Computed values

When hexagonal CdZnSe2 (cadmium zinc selenide) in P6_3mc is calculated with vdW-DF-C09, the mh* (harmonic average over directions) is 0.220 m_0.
We ran DFT (PBEsol) on monoclinic La3ScO6 (lanthanum scandium oxide) in Cm and found that its formation energy is -3.48 eV/atom.